Mn1 Ni2 Pt2 [C2/m]
functional: PBEsol
remark: not the ground state
formation energy per atom: -0.1 eV/atom

Pt4 S2 Se5 Te1 [P3m1]
functional: r2SCAN+rVV10
remark: doubtful: it includes the strain energy of another functional's geometry
formation energy per atom: -0.4 eV/atom

Pb4 Se3 Te1 [R-3m]
functional: LDA
remark: doubtful: it includes the strain energy of another functional's geometry
formation energy per atom: -0.5 eV/atom

Cl1 F2 Na1 [R-3m]
functional: PBEsol
formation energy per atom: -1.6 eV/atom

TiTa5Pt2 [P-4m2]
functional: WC
remark: doubtful: it includes the strain energy of another functional's geometry
formation energy per atom: -0.5 eV/atom

Bi1 S3 Se1 Tl2 Y1 [Pm]
functional: SevenNet-0 (machine-learned potential)
formation energy per atom: -0.9 eV/atom

Bi1 Li2 Sb1 Te4 [P2/m]
functional: r2SCAN+D3(BJ)
formation energy per atom: -0.6 eV/atom

Ba2Ir2CoRhB4 [C222]
functional: vdW-DF-cx
formation energy per atom: -0.5 eV/atom

Na1 P1 Se3 [C2/m]
functional: r2SCAN
formation energy per atom: -0.5 eV/atom

Ag1 Ga2 Nb1 [P4/mmm]
functional: PET-OMAD-S (machine-learned potential)
formation energy per atom: -0.2 eV/atom

Ge1 Na2 Se1 Te1 [P2_1/m]
functional: r2SCAN
formation energy per atom: -0.8 eV/atom

PbCd4Se5 [Imm2]
functional: GAM
formation energy per atom: -0.5 eV/atom

Cu1 Ge1 Lu1 [P6_3/mmc]
functional: PBEsol+D3(BJ)
remark: doubtful: it includes the strain energy of another functional's geometry
formation energy per atom: -0.7 eV/atom

Ge1 Mg1 N2 [R-3m]
functional: r2SCAN
formation energy per atom: 0.0 eV/atom

Mo3 Ta2 [Fmmm]
functional: HSE06
formation energy per atom: -0.1 eV/atom

Hf1 Ti2 Zn1 [I4/mmm]
functional: r2SCAN
formation energy per atom: -0.1 eV/atom

MgHfRh4Zn2 [P4/mmm]
functional: r2SCAN
formation energy per atom: -0.7 eV/atom

Cd1 Hg1 Mg1 S3 [Cm]
functional: LDA
formation energy per atom: -0.8 eV/atom

B1 Ga2 Pd3 [Pmm2]
functional: r2SCAN+SOC
remark: doubtful: it includes the strain energy of another functional's geometry
formation energy per atom: -0.3 eV/atom

WRu3 [Pm-3m]
functional: LDA
remark: doubtful: it includes the strain energy of another functional's geometry
formation energy per atom: 0.0 eV/atom

Ge2 S1 Se1 [I-42d]
functional: r2SCAN
formation energy per atom: 0.1 eV/atom

C2 Mo4 Si1 Zn1 [P-6m2]
functional: PBEsol
formation energy per atom: -0.2 eV/atom

Al3 Bi2 Ga1 N2 [Cmm2]
functional: r2SCAN
formation energy per atom: -0.3 eV/atom

Ge2 Ni2 Pd1 Ta1 [P4mm]
functional: r2SCAN
formation energy per atom: -0.3 eV/atom